Simulation summary

CHCCCHCO* fragmentation step giving CHCCCH* + CO* on an Ir(100) slab by harmonic transition-state theory on RPBE//rev-vdW-DF2 → decadic logarithm of the forward rate coefficient in s⁻¹ at 200 °C 10.4, decadic logarithm of the forward rate coefficient in s⁻¹ at 300 °C 10.9, decadic logarithm of the forward rate coefficient in s⁻¹ at 400 °C 11.3, log10 of the reverse reaction rate per site in s⁻¹ at unit coverages and 300 °C -2.0